DFT results

| Compound | Case | Functional | Remark | Adsorption energy (negative if bound) [eV] |
|---|---|---|---|---|
| acetylacetone (enol) adsorbed on amorphous SiO2 with 4.1 F per nm² | coverage 0.69 per nm², intact | HSE06-D3//r2SCAN+rVV10 | not checked against measurements; one small patch, and a learned potential made the glass; the surface is metastable, as it has a lower form | -0.81 |